Simulation summary

Formula; Case; Functional; Remark; C_Q(¹¹⁵In) [MHz]
amorphous InGaZnO4 (cooled at 270 K/ps); "In atom (bonded to 5 O; 3.70 Å from the defect) at an O vacancy (charge 0; the missing O was bonded to 2 In and 2 Zn; nearest metals Zn at 1.5 Å, Zn at 1.9 Å, In at 1.9 Å, In at 2.4 Å and Ga at 3.5 Å)"; LAK on r²SCAN geometries; "such values missed their lab check, which had only other elements; a learned potential made the glass"; -253